Computed values

Formula  Symmetry  System  Theory  Remark  Result
tungsten disulfide (WS2)  -  two-dimensional (2D) nanosheet, bilayer, parallel stacking, S over S  r2SCAN+rVV10  -  E_vac − E_CBM 4.0 eV
WSeTe  -  sheet, two layers, turned 180°, Te over a hollow  optB86b-vdW  doubtful  E_vac − E_CBM 4.6 eV
antimony(III) telluride (Sb2Te3)  -  two-dimensional (2D) nanosheet, bilayer, 0° twist, Te atop Sb  PBE+D3(BJ)  -  ionization potential 4.6 eV
BiSbTe3  -  two-dimensional (2D) nanosheet  PET-OMAD-S+D3(BJ) (machine-learned potential)  -  enthalpy of formation 0.0 eV atom⁻¹
MoGeSi  I4mm  -  DFT-PBE  -  density of electronic states g(E) within roughly 0.4 eV on either side of the Fermi level 0.194 states/eV per atom
PdFeCoNi  Pmmm  -  EAM (force field)  -  bulk modulus 155 GPa
HfTiZr2N4  P-6m2  2 + 2 superlattice  DFT-r2SCAN  doubtful: it includes the strain energy of another functional's geometry  enthalpy of formation -1.9 eV atom⁻¹
CuAl2S4  -  two-dimensional (2D) nanosheet  r2SCAN+D3(BJ)  -  calculated bandgap 0.0 eV
AgAlSeS  I212121  superlattice with 1/1 periodicity  DFT-PBEsol  -  mean separation ⟨d⟩ between selenium and its 4 closest neighbors 2.506 angstrom
Zn2PBr  P3m1  -  PET-OMat-S+D3(BJ) (machine-learned potential)  -  arithmetic mean of the Voigt and Reuss shear moduli 12.04 GPa; VRH-averaged elastic modulus E 32.28 GPa; elastic modulus C11 93.44 GPa; elastic modulus C12 44.24 GPa; elastic modulus C13 8.39 GPa; elastic modulus C33 39.61 GPa
K2TaNbO6  Pmm2  2 + 2 superlattice  DFT-PBE  -  V/N 13 Å³/atom
BiSbSeTe2  -  sheet, two layers, turned 180°, Te over Sb  PBEsol+D3  -  E_vac − E_CBM 4.3 eV
SnBiSbTe4  -  two-dimensional (2D) nanosheet, bilayer, parallel stacking, Te over Te  rev-vdW-DF2  doubtful  ionization potential 5.2 eV
bismuth telluride (Bi2Te3)  -  two-dimensional (2D) nanosheet, bilayer, 0° twist, Te atop Bi  RPBE+D3  -  ionization potential 4.9 eV
MnFeCo  I4mm  -  DFT (LDA)  -  net spin moment 1.8 μB/atom
InGaS2  -  sheet, two layers, turned 180°, S over Ga  DFT-PBE  -  calculated bandgap 1.3 eV